Computed values

PBE run on rhombohedral TaSiC2 (space group R3m), neutral vacant carbon site (next to 3 Si and 1 Ta), supercell of 28 atoms finished: mean outward shift of the defect site's first shell of neighbours = -0.089 Å, largest shift of a host atom = 0.367 Å
PBE+D3(BJ) run on monoclinic BiSb3STe5 (space group Cm), neutral vacant tellurium site (site 3 of 5), supercell of 30 atoms finished: mean outward shift of the defect site's first shell of neighbours = -0.232 Å, largest shift of a host atom = 0.254 Å